Computed values

Within r2SCAN meta-GGA, Mg4CdS5 (space group I-4m2) (remark: signs depend on the cell's orientation) is found to have a d15 of -9.9 pC/N and a d31 of -5.2 pC/N.

Sr3Ga3SbSi2O14 (space group P321) was studied in r2SCAN meta-GGA (remark: without LO-TO splitting), where its top zone-centre optical mode equals 999 cm^-1.

CB electrons in SrCuTeF (space group P4/nmm) was studied in r2SCAN + spin-orbit coupling, where its S (900 K, doping 1e+18 cm⁻³) equals -540 μV/K, its S (900 K, doping 1e+19 cm⁻³) equals -345 μV/K, its S (900 K, doping 1e+20 cm⁻³) equals -170 μV/K and its S (900 K, doping 1e+21 cm⁻³) equals -98 μV/K.

In2GeS (space group I-42d) (T/K = 600) was studied in r2SCAN+rVV10, where its percentage ratio of third-order to harmonic forces under classical thermal sampling equals 28, its percent of heat-carrying phonon scattering due to four-phonon processes equals 33 and its percentage contribution of tunneling to thermal conductivity equals 5.

KLiTe (space group P4/nmm) (at 300 K) was studied in r2SCAN+rVV10, where its frequency below which phonons contribute 50% of κ_L in 100 nm grains equals 55 cm^-1 and its frequency below which phonons contribute 90% of κ_L in 100 nm grains equals 94 cm^-1.

CaVOS2 (space group C2/m) was studied in r2SCAN meta-GGA, where its Ca root mean square displacement (1D RMSD) at 0 K equals 0.051 angstrom, its V root mean square displacement (1D RMSD) at 0 K equals 0.050 angstrom, its O root mean square displacement (1D RMSD) at 0 K equals 0.057 angstrom and its S root mean square displacement (1D RMSD) at 0 K equals 0.051 angstrom.

Within r2SCAN+rVV10, Cu2MgSnTe4 (space group P-42m) (T/K = 300) is found to have a frequency below which phonons contribute 50% of κ_L in 100 nm grains of 43 cm^-1 and a frequency below which phonons contribute 90% of κ_L in 100 nm grains of 85 cm^-1.

Eu2VO4 (space group C2/m) was studied in r2SCAN+U, where its site-resolved magnetic moment (Eu) equals 6.43 μB and its site-resolved magnetic moment (V) equals 1.29 μB.

Within r2SCAN+rVV10, Hg3ZnS4 (space group P-43m) is found to have a phonon cut-off frequency ν_max of 314 cm^-1, an average phonon frequency of 164 cm^-1, a Debye temperature from the mean phonon frequency of 315 K, a largest phonon band gap of 66 cm^-1, a zero-point energy of 30.5 meV atom⁻¹ and a c_v at 298 K of 0.233 J/g·K.

Within r2SCAN meta-GGA, NbOF3 (space group P212121) (remark: signs depend on the cell's orientation) is found to have a d14 of 13.8 pC/N, a d25 of 11.1 pC/N and a d36 of 15.2 pC/N.

Within r2SCAN+U, MnV3O8 (space group Cm) (T/K = 300) is found to have a phonon thermal conductivity of 4.6 W/mK, a κ_L (isotopically pure) of 4.6 W/mK, a lattice thermal conductivity including grain-boundary scattering (100 nm grains) of 3.3 W/mK, a phononic thermal diffusivity of 1.7 mm²/s, a C_V per unit volume of 2.70 MJ/(m³ K) and a heat-capacity-weighted anharmonic phonon linewidth as a percentage of frequency of 3.3.

Within HSE06 hybrid DFT, Mn2AlCr3S8 (space group R-3m) is found to have an optical dielectric constant of 6.89, a refr. index of 2.62, an optical anisotropy Δn of 0.079, a reflectance R (hν < E_g) of 0.201 and a high-frequency polarizability α_∞ of 40.9 Å³ per formula unit.

CaLaSn2 (space group Amm2) was studied in PBEsol + spin-orbit coupling, where its ħω_p,a equals 3.4 eV, its ħω_p,b equals 1.5 eV and its ω_p (E ∥ c) equals 2.1 eV.

NiAlCr4S8 (space group F-43m) (T/K = 300) was studied in r2SCAN meta-GGA, where its phonon thermal conductivity equals 14 W/mK, its κ_L (isotopically pure) equals 14 W/mK, its lattice thermal conductivity including grain-boundary scattering (100 nm grains) equals 6.5 W/mK, its phononic thermal diffusivity equals 6.6 mm²/s, its C_V per unit volume equals 2.08 MJ/(m³ K) and its heat-capacity-weighted anharmonic phonon linewidth as a percentage of frequency equals 0.60.

Within r2SCAN+rVV10, SnSiS3 (space group P21/c) is found to have a phonon cut-off frequency ν_max of 614 cm^-1, a frequency of the highest longitudinal optical (LO) mode at the Γ point of 613 cm^-1, an average phonon frequency of 241 cm^-1, a Debye temperature from the mean phonon frequency of 463 K, a largest phonon band gap of 91 cm^-1 and a zero-point energy of 44.8 meV atom⁻¹.

Fe-1212 (Sr2YCu2FeO7) (space group Ima2) was studied in r2SCAN+U and HSE06, where its optical dielectric constant equals 4.37, its ionic permittivity equals 10.2, its refr. index equals 2.09, its optical anisotropy Δn equals 0.105, its reflectance R (hν < E_g) equals 0.125 and its high-frequency polarizability α_∞ equals 21.3 Å³ per formula unit.